Computed values

| Compound | Space group | Case | Theory | Remark | Largest on-site spin moment [μ_B] |
|---|---|---|---|---|---|
| Mn2Ca2O2SSe | #1 | - | r²SCAN | - | 3.954 |
| IrNi4 | I4/m | - | DFT-LDA | doubtful: the smearing may have much effect on the result | 0.000 |
| Gadox (gadolinium oxysulphide) | - | (11-20) surface, 7.6 Å thick | GGA-PBEsol | - | 6.829 |
| beta-bismuth iron oxide(0 0 1) surface | #62 | 8.1 Å thick | r²SCAN | not the ground state | 4.063 |